* Ag8Mg3Ga4TaF28 (P1): r²SCAN density 5.56 g/cm³, energy above competing phases 124 meV/atom, cohesive energy 4.12 eV/atom